Calculated properties

DFT (LDA) predicts that a neutral vacant N site (VN) (site 2 of 4) in trigonal In3GaN4 (space group P3m1) (32-atom host supercell, chemical potentials taken from the elemental phases) (remark: doubtful: it includes the strain energy of another functional's geometry) has a ΔEf of 1.9 eV.
DFT-PBEsol gives a neutral vacant Si site (VSi) (next to 2 Co, 2 Ni and 6 Si) in orthorhombic CoNi3Si8 (space group Cmmm) (24-atom host supercell, chemical potentials taken from the elemental phases) a ΔEf of 1.9 eV.
SevenNet-0 (machine-learned potential) gives a neutral Cd vacancy (site 2 of 2) in Cd2HgZn2S5 (space group R3m) (30-atom cell, from the pure elements) a ΔEf of 3.0 eV.
LAK gives a neutral vacant Si site (VSi) (site 1 of 5) in monoclinic SnSi5C6 (space group Cm) (36-atom host supercell, chemical potentials taken from the elemental phases) (remark: doubtful: it includes the strain energy of another functional's geometry) a ΔEf of 7.2 eV.
MACE-MPA-0+D3(BJ) (machine-learned potential) gives a neutral vacant S site (VS) (next to 3 Cd and 1 Zn) in monoclinic CdHgZn2S4 (space group Cm) (32-atom supercell at +1% equibiaxial strain parallel to (10-10), pure elements as reservoirs) a ΔEf of 2.7 eV.
DFT (LDA) predicts that a neutral Te interstitial (Te_{i}) in orthorhombic MoReS2Te2 (space group Imm2) (24-atom host supercell, chemical potentials taken from the elemental phases) (remark: doubtful: it includes the strain energy of another functional's geometry) has a ΔEf of 2.8 eV.
DFT-PBE predicts that a neutral As-on-In antisite defect (AsIn) (next to 3 As and 1 P) in trigonal In3PAs2 (space group P3m1) (24-atom host supercell, chemical potentials taken from the elemental phases) (remark: doubtful) has a ΔEf of 1.5 eV.
PBEsol+D3 predicts that a neutral Al-on-P antisite (site 1 of 2) in Ga2Al2P3As (space group Pmm2) (32-atom cell, from the pure elements) (remark: doubtful: it includes the strain energy of another functional's geometry) has a ΔEf of 3.5 eV.
DFT (LDA) predicts that neutral Cu at an interstitial site (Cu_{i}) in orthorhombic Si2P2O (space group Cmc21) (30-atom host supercell, chemical potentials taken from the elemental phases) (remark: doubtful: it includes the strain energy of another functional's geometry) has a ΔEf of 1.1 eV.
DFT-r2SCAN predicts that a neutral vacant In site (VIn) (site 2 of 2) in triclinic In2Al5AsSb6 (space group P1) (28-atom host supercell, chemical potentials taken from the elemental phases) (remark: doubtful: it includes the strain energy of another functional's geometry) has a ΔEf of 2.8 eV.
DFT-PBEsol gives a neutral Al-on-Sb antisite (site 6 of 6) in GaAl5Sb6 (space group Pm) (24-atom cell, from the pure elements) (remark: doubtful) a ΔEf of 2.3 eV.
rSCAN predicts that a neutral vacant Pb site (VPb) (site 2 of 2) in rhombohedral MgPb3Se4 (space group R-3m) (32-atom host supercell, chemical potentials taken from the elemental phases) (remark: doubtful: it includes the strain energy of another functional's geometry) has a ΔEf of 2.4 eV.
PET-OMat-S (machine-learned potential) gives a neutral vacant Ge site (VGe) in trigonal SiGe (space group P3m1) (silicon-rich, 36 atoms/cell) a ΔEf of 3.5 eV.
vdW-DF-cx predicts that a neutral Te-on-Se antisite defect (TeSe) (site 3 of 6) in trigonal WMo3Se6Te2 (space group P3m1) (36-atom host supercell, chemical potentials taken from the elemental phases) (remark: doubtful: it includes the strain energy of another functional's geometry) has a ΔEf of 0.7 eV.
DFT-PBE predicts that a neutral vacant Si site (VSi) (site 1 of 7) in monoclinic SnSi7 (space group Cm) (silicon-rich, 32 atoms/cell) (remark: doubtful: it includes the strain energy of another functional's geometry) has a ΔEf of 2.6 eV.
DFT-r2SCAN gives a neutral Ta interstitial (Ta_{i}) in orthorhombic Hf2ZrTaO8 (space group Amm2) (24-atom host supercell, chemical potentials taken from the elemental phases) (remark: doubtful: it includes the strain energy of another functional's geometry) a ΔEf of 5.4 eV.
TPSS predicts that a neutral Cl interstitial in vacancy-ordered double perovskite Rb2TeCl6 (space group Fm-3m) (36-atom cell, from the pure elements) (remark: doubtful: it includes the strain energy of another functional's geometry) has a ΔEf of 1.2 eV.
DFT-r2SCAN gives neutral B at an interstitial site (B_{i}) in rhombohedral ZrTi4N5 (space group R-3m) (40-atom host supercell, chemical potentials taken from the elemental phases) (remark: doubtful: it includes the strain energy of another functional's geometry) a ΔEf of 5.6 eV.
r2SCAN+rVV10 predicts that a neutral vacant Ca site (VCa) in inverse perovskite Ca3SnO (35-atom host supercell, chemical potentials taken from the elemental phases) has a ΔEf of 2.6 eV.
DFT (LDA) gives neutral O at an interstitial site (O_{i}) in rock-salt MgSe (space group Fm-3m) (selenium-rich, 32 atoms/cell) (remark: doubtful: it includes the strain energy of another functional's geometry) a ΔEf of -1.6 eV.
DFT (LDA) gives a neutral Te-on-Hf antisite in a sheet of HfTe2 (36-atom cell, Hf-rich) (remark: doubtful: it includes the strain energy of another functional's geometry) a ΔEf of 4.4 eV.
DFT-PBE gives a neutral Cu-on-Te antisite defect (CuTe) in tetragonal Cu2InGaTe4 (space group I-4) (32-atom host supercell, chemical potentials taken from the elemental phases) a ΔEf of 2.4 eV.
rSCAN gives neutral O at an interstitial site (O_{i}) in cubic RuTe2 (tellurium-rich, 24 atoms/cell) (remark: doubtful: it includes the strain energy of another functional's geometry) a ΔEf of 0.6 eV.
DFT-r2SCAN predicts that a neutral Ga vacancy (site 1 of 3) in InGa3O6 (space group R3) (40-atom cell, from the pure elements) has a ΔEf of 9.4 eV.
PET-OMat-S (machine-learned potential) predicts that a neutral vacant Mg site (VMg) (5-fold site) in hexagonal Mg5Hg3 (space group P63/mcm) (magnesium-rich, 32 atoms/cell) has a ΔEf of 0.9 eV.
DFT-PBEsol predicts that a neutral P-on-Ti antisite defect (PTi) in a sheet of TiPBr (36-atom host supercell, chemical potentials taken from the elemental phases) has a ΔEf of 2.0 eV.
PBE+D3(BJ) gives a neutral Ge-on-C antisite defect (GeC) (site 2 of 5) in triclinic Si6C5Ge (space group P1) (24-atom host supercell, chemical potentials taken from the elemental phases) (remark: doubtful: it includes the strain energy of another functional's geometry) a ΔEf of 3.5 eV.
MACE-MPA-0 (machine-learned potential) gives a neutral vacant Cu site (VCu) in tetragonal Mo2Ag2Cu (space group I4mm) (25-atom host supercell, chemical potentials taken from the elemental phases) a ΔEf of 1.3 eV.
PBE+D3(BJ) gives a neutral vacant P site (Va_{P}) (next to 2 V) in monoclinic BiVP2Br2 (space group Pm) (24-atom host supercell, chemical potentials taken from the elemental phases) a ΔEf of 0.4 eV.
LAK predicts that a neutral Be-on-Ni antisite defect (BeNi) (12-fold site) in orthorhombic BeNi3Al2 (space group Cmmm) (24-atom host supercell, chemical potentials taken from the elemental phases) (remark: doubtful: it includes the strain energy of another functional's geometry) has a ΔEf of 1.0 eV.
DFT-PBE gives a neutral vacant C site (VC) in rhombohedral Ge3C (space group R3m) (germanium-rich, 28 atoms/cell) a ΔEf of -0.8 eV.
DFT-PBE predicts that a neutral vacant Ge site (VGe) (site 4 of 9) in rhombohedral Ge9Sn (space group R3m) (tin-rich, 30 atoms/cell) (remark: doubtful: it includes the strain energy of another functional's geometry) has a ΔEf of 1.9 eV.